First-principles data

crystal, symmetry, method, heat of formation [eV/atom], experimental value
MnFe2Sb, Cmcm, r²SCAN, 0.04, -
YHf2Os3, P4/mmm, r²SCAN, -0.54, -
Li8Mn2ON4, I4/m, r2SCAN+rVV10, -0.91, -
Ra2AcTaO6, R3, r2SCANh, -3.18, -
orthorhombic thallous fluoride, Pbcm, HSEsol, -1.70, formation enthalpy -325 kJ/mol (298 K)
Mo3C, R-3c, r²SCAN, -0.01, -
AgK2AsSe4, Fddd, r2SCAN+rVV10, -0.67, -
Fe2MnLi3F12, P2_12_12, r2SCAN+U, -2.86, -
SnPt4CoSe12, C2/m, r2SCAN+rVV10, -0.42, -
MoFeB, Pnma, r²SCAN, -0.33, -
CoMnSb2, P-3m1, r²SCAN, -0.17, -
Th2YHO5, P3m1, PBE, -3.33, -
ordered Rb1.5Li0.5O, P4_2/mnm, r²SCAN, -1.24, -
CrCdF6, R-3, r2SCAN+U, -2.60, -
Ga5Au2Ag3O10, R3m, r²SCAN, -1.39, -
TlSr2N, P6_3/mmc, r2SCAN+rVV10, -0.61, -
Ga2TlKRb, I4/mmm, r²SCAN, -0.20, -
ScBC5, Pmc2_1, PBE, -0.19, -
K3AgAu2Bi2, Pm, r2SCAN+rVV10, -0.30, -
Re2Hf2SiH5, P4/nmm, r²SCAN, -0.29, -
InKTe2, I4/mcm, PBE, -0.71, -
CrAlCu2O4, P-3m1, r2SCAN+U, -2.04, -
Cr2B3, Cmcm, PBE, -0.43, -
germanium disulphide (GeS2), Pna2_1, r²SCAN, -0.37, GeS2 (phase not stated): formation enthalpy -125.4 kJ/mol (298 K)